Simulation summary

crystal	theory	remark	migration barrier of the pair of substitutional P and a vacancy on Mo sites [eV]	migration barrier of the P interstitial or interstitialcy [eV]
diffusion of P in bulk bcc Mo	r2SCAN	this method missed its lab check	1.37	0.38